## Ta2GaC [R-3m]
DFT (r2SCAN) results
C 2p orbital occupancy per atom: 3.2
normalized first moment of the occupied C 2p projected density of states about EF: -5.50 eV

## Ga1 Pt2 V1 [No. 123]
DFT (r2SCAN) results
Pt 5d orbital occupancy per atom: 8.9
normalized first moment of the occupied Pt 5d projected density of states about EF: -4.36 eV
V 3d orbital occupancy per atom: 3.8
normalized first moment of the occupied V 3d projected density of states about EF: -1.81 eV
Ga 4s orbital occupancy per atom: 1.0
normalized first moment of the occupied Ga 4s projected density of states about EF: -8.29 eV

## Rh7 Si6 Zr4 [No. 229]
DFT (r2SCAN) results
Zr 4d orbital occupancy per atom: 3.0
normalized first moment of the occupied Zr 4d projected density of states about EF: -3.35 eV
Rh 4d orbital occupancy per atom: 8.3
normalized first moment of the occupied Rh 4d projected density of states about EF: -3.73 eV
Si 3p orbital occupancy per atom: 2.9
normalized first moment of the occupied Si 3p projected density of states about EF: -4.20 eV

## lanthanum orthotantalate [No. 61]
DFT (r2SCAN) results
La 5d orbital occupancy per atom: 1.1
DOS-weighted average of E − E_VBM over occupied La 5d states: -2.59 eV
La 4f orbital occupancy per atom: 0.2
DOS-weighted average of E − E_VBM over occupied La 4f states: -1.58 eV
Ta 5d orbital occupancy per atom: 2.3
DOS-weighted average of E − E_VBM over occupied Ta 5d states: -3.62 eV

## Ce2 Na3 S6 Sc1 [No. 12]
DFT (r2SCAN) results
Ce 5d orbital occupancy per atom: 1.7
Ce 4f orbital occupancy per atom: 1.2
DOS-weighted average of E − E_VBM over occupied Ce 4f states: -0.37 eV
Sc 3d orbital occupancy per atom: 1.5
S 3p orbital occupancy per atom: 4.9
DOS-weighted average of E − E_VBM over occupied S 3p states: -3.33 eV

## Ce2VCdAs2O2 [P-4m2]
DFT (r2SCAN) results
O 2p orbital occupancy per atom: 4.7
normalized first moment of the occupied O 2p projected density of states about EF: -4.87 eV

## Al1 N3 Sr3 [No. 14]
DFT (r2SCAN) results
Al 3p orbital occupancy per atom: 1.0
DOS-weighted average of E − E_VBM over occupied Al 3p states: -2.33 eV
N 2p orbital occupancy per atom: 4.7
DOS-weighted average of E − E_VBM over occupied N 2p states: -1.29 eV

## Ag1 In1 Pd1 Zr1 [No. 216]
DFT (r2SCAN) results
Zr 4d orbital occupancy per atom: 3.0
normalized first moment of the occupied Zr 4d projected density of states about EF: -2.27 eV
Pd 4d orbital occupancy per atom: 9.3
normalized first moment of the occupied Pd 4d projected density of states about EF: -3.31 eV
Ag 4d orbital occupancy per atom: 9.7
normalized first moment of the occupied Ag 4d projected density of states about EF: -5.54 eV

## Al3 Ga1 V4 [No. 12]
DFT (r2SCAN) results
V 3d orbital occupancy per atom: 4.0
normalized first moment of the occupied V 3d projected density of states about EF: -1.97 eV
Ga 4s orbital occupancy per atom: 1.1
normalized first moment of the occupied Ga 4s projected density of states about EF: -7.66 eV
Ga 4p orbital occupancy per atom: 2.5
normalized first moment of the occupied Ga 4p projected density of states about EF: -3.97 eV

## Ba6 Pd1 Rh1 [No. 12]
r²SCAN+rVV10 results
Ba 5p orbital occupancy per atom: 6.0
normalized first moment of the occupied Ba 5p projected density of states about EF: -14.20 eV
Rh 4d orbital occupancy per atom: 9.1
normalized first moment of the occupied Rh 4d projected density of states about EF: -1.86 eV
Pd 4d orbital occupancy per atom: 9.7
normalized first moment of the occupied Pd 4d projected density of states about EF: -2.90 eV

## Ge1 O4 Ti1 [No. 14]
DFT (r2SCAN) results
Ti 3d orbital occupancy per atom: 1.9
DOS-weighted average of E − E_VBM over occupied Ti 3d states: -3.85 eV
Ge 4s orbital occupancy per atom: 0.6
DOS-weighted average of E − E_VBM over occupied Ge 4s states: -8.12 eV
Ge 4p orbital occupancy per atom: 0.9
DOS-weighted average of E − E_VBM over occupied Ge 4p states: -5.19 eV

## Ga3 La3 Rh2 [No. 12]
DFT (r2SCAN) results
La 5d orbital occupancy per atom: 2.1
normalized first moment of the occupied La 5d projected density of states about EF: -2.36 eV
La 4f orbital occupancy per atom: 0.2
normalized first moment of the occupied La 4f projected density of states about EF: -1.77 eV
Rh 4d orbital occupancy per atom: 8.3
normalized first moment of the occupied Rh 4d projected density of states about EF: -2.85 eV